Ac3Si2S8I (C2/c), S-site vacancy, frac. coords [0.22, 0.43, 0.41], Wyckoff symbol 8f by r2SCAN+rVV10 with HSE06 band edges (remark: further charges may be stable) -> PL band width W(300 K) for electron capture by the +2 state 0.63 eV
CaMg2Bi2 (P-3m1), La at the Ca position, in the growth limit that most favours this defect by r2SCAN+rVV10 with HSE06 band edges (remark: further charges may be stable) -> ΔE_f(q = +1) with the Fermi energy at the VBM -0.57 eV